Simulation summary

Crystal  Symmetry  System  Theory  Remark  Result
Ti3Se5  C2/c  -  r²SCAN  -  unit-cell parameter a 12.26 angstrom; lattice constant b 6.236 angstrom; cell parameter along the c axis 9.449 angstrom; ρ 5.347 g/cm³; mean distance to the closest neighbouring atom 2.515 angstrom; angle between the a and c axes of the conventional cell 112.2 °
tetragonal SrPd2SnP  No. 107  -  PBEsol  -  density of states N(E) averaged over approximately E_F ± 0.2 eV 0.451 states/eV per atom
ZrTaS2Te2  P3m1  -2.4% uniaxial strain along [1-100]  WC  -  calculated energy gap 0.00 eV
trigonal Au3Cu2  No. 164  +1.2% axial strain in the [11-20] direction  PBEsol  doubtful  strain energy -0.368 meV per atom
trigonal KAgMnCl6  No. 149  -  r²SCAN  doubtful  electron effective mass 4.30 m_e
Mg2CrTaN4  P2/m  -  PBEsol  -  Debye temperature Θ_D from the average sound velocity 725.8 K
tetragonal FePd6Sb  No. 123  +3% equibiaxial strain in (001)  PBEsol  -  density of states N(E) averaged over approximately E_F ± 0.2 eV 0.680 states/eV per atom; spin polarization near the Fermi level -35.57 %; highest spin moment of any atom 3.433 Bohr magnetons; strain energy 14.59 meV per atom; mean in-plane stress (negative in compression) 4.730 GPa
Sr6AlInO2  Fm-3m  +1.5% biaxial strain in the (001) plane  PET-MAD-S 1.6 (machine-learned potential)  -  average volume per atom 28.7 Å³ per atom
rhombohedral Ta2V3Rh  No. 166  -  PBEsol  -  average volume per atom 14.7 Å³ per atom
Zr6Ge2N  P-31m  -1% biaxial strain in the (11-20) plane  HSE06  -  density of states N(E) averaged over approximately E_F ± 0.2 eV 0.504 states/eV per atom; strain energy 0.458 meV per atom; mean in-plane stress (negative in compression) -1.005 GPa
triclinic C6F8O4  No. 2  under an applied pressure of 3 GPa  rVV10  -  unit-cell parameter a 4.259 angstrom; cell parameter along the c axis 9.233 angstrom; ρ 2.585 g/cm³; mean distance to the closest neighbouring atom 1.317 angstrom; min. C–1NN distance 1.203 angstrom; longest C bond length in the first coordination shell 1.478 angstrom
trigonal SiC  No. 156  -  PBEsol  -  density of states N(E) averaged over approximately E_F ± 0.2 eV 0.201 states/eV per atom
MnBr2  C2/m  -  PBEsol+DMFT  -  largest lasting magnetic moment of any d shell in the paramagnetic regime 4.877 Bohr magnetons; maximum short-time (τ = 0) d-shell moment 4.889 Bohr magnetons
Ru8Ag  I4/mmm  on the lattice of Ni8Ag  PBEsol  -  density of states N(E) averaged over approximately E_F ± 0.2 eV 0.679 states/eV per atom
tetragonal La3V2O7  No. 139  -  HSE06  not the ground state; doubtful: differences from other cells or methods may come from unequal k-meshes, smearings or other settings  highest spin moment of any atom 1.805 Bohr magnetons
monoclinic La2Hf2O7  No. 4  -  r²SCAN  -  calculated minimum vertical band gap 4.848 eV
monoclinic Bi4SnS4  No. 12  -  PBEsol  -  average volume per atom 29.3 Å³ per atom
Ba2AlPbS6  P4/mmm  -  r²SCAN  -  density of states N(E) averaged over approximately E_F ± 0.2 eV 0.645 states/eV per atom
orthorhombic CaLaPd2Si4  No. 38  -  HSE06  -  density of states N(E) averaged over approximately E_F ± 0.2 eV 0.302 states/eV per atom
tetragonal TaW6Cu  No. 123  -  BLYP  doubtful: it includes the strain energy of another functional's geometry  formation energy per atom 0.20 eV atom⁻¹
tetragonal Pd4NiAgSn2  No. 129  -  PBEsol  -  average volume per atom 15.5 Å³ per atom
Cu5Al4  I4/mmm  -  MACE-MPA-0 (machine-learned potential)  -  polycrystalline shear modulus in the Voigt-Reuss-Hill approximation 43.29 GPa; Young's modulus (Voigt–Reuss–Hill average) 115.8 GPa; C11 176.1 GPa; C12 89.36 GPa; C13 92.81 GPa; C33 167.0 GPa
orthorhombic CdHg2S2Se  No. 36  under an applied pressure of 3 GPa  r²SCAN  -  calculated minimum vertical band gap 0.332 eV
orthorhombic Sr6ZnGa  No. 65  -  PBEsol  -  average volume per atom 39.6 Å³ per atom